Computed values

With HISS, we obtain for a vacancy on an O site with 2 Y taking the place of 2 neighbouring Hf near the monoclinic HfO2(001)/a-SiO2 interface (located in the monoclinic-phase HfO2, 0.2 Å off interface #1) (remark: one site in one model; shallow levels aren't counted; the defect moves or rebonds away from this site) a lowest-formation-energy charge state at the VBM of monoclinic HfO2 of 2 e and a stable charge state at EF = E_CBM of monoclinic HfO2 of -2 e.
Calculations on an isolated Hf adatom on Cl-terminated Si(100)-(2×1) (one Cl per dimer atom) with DFT-PBEsol (remark: the same calculation in r2SCAN+rVV10 missed its lab check on metal adatoms; the adatom is metastable, as it's lower once it enters or rearranges the surface; it lies within the top layers, so is no ordinary adatom) yield an atomic adsorption energy with respect to the isolated atom (negative means binding) of -5.073 eV.